Computed values

When a surface Ta atom (bonded to 5 N, and to N of the adsorbate; 0.3 Å below the adsorbate-free surface's top heavy atom; Ta-N 2.21 to 2.48 Å, Ta-adsorbate N 1.99 Å; one of 2 alike) beside reacted W(NtBu)2(NMe2)2 (split into C10H24N3W (on N and Ta) and C2H6N (on Ta)) on bare cubic TaN(100), distorted (coverage 0.65 per nm²) is calculated with RPBE ΔSCF on r2SCAN+rVV10 geometries (remark: its lab check passed, but had no case like this; the thin slab distorts; the surface is metastable, as it has a lower form; the slab is probably too thin, so it may be 0.4 eV off; other products may be lower), the Ta 4f7/2 chemical shift referenced to the substrate's own Ta 4f7/2 line is 0.04 eV.